DFT results

We ran PBE0-D3(BJ)//ωB97X-D3(BJ) on the gas-phase dissociative electron attachment e⁻ + Ta(NtBu)H2 → Ta(NtBu)H⁻ + H (remark: not checked against measurements) and found that its thermochemical threshold energy at 0 K is 2.26 eV.
We ran harmonic transition-state theory on r²SCAN+rVV10//rev-vdW-DF2 on the reaction WF* → W* + F* on W(110) (remark: the same calculation in rev-vdW-DF2 missed its lab check on barriers) and found that its log10 of the forward rate constant in s⁻¹ (200 °C) is 1.3, its log10 of the forward rate constant in s⁻¹ (300 °C) is 3.2, its log10 of the forward rate constant in s⁻¹ (400 °C) is 4.6 and its log10 of the backward rate constant in s⁻¹ (300 °C, per site at unit coverages) is 9.2.